Calculated properties

Q: What does rev-vdW-DF2 give for SiHI2 at Ni-terminated Ni2Si(100) (δ phase, b < a < c axis convention) precovered by 5.7 CO per nm² (cell cross-section 1.05 nm^2) (remark: the layer rearranges into a higher form than its reference, and a lower one may exist)?
A: The d(I_ads–Ni_surf), shortest is 2.57 Å, the d(Si_ads–Ni_surf), shortest is 2.29 Å, the shortest adsorbate-surface Si-Si bond length is 2.93 Å, the length of the longest I-Si bond within the adsorbed species is 2.67 Å and the length of the Si–H bond in the adsorbed state is 1.49 Å.